DFT results

Calculations on Cd<sub>4</sub>S<sub>3</sub>Se [#139] with optB88-vdW yield an enthalpy of formation of -0.7 eV per atom.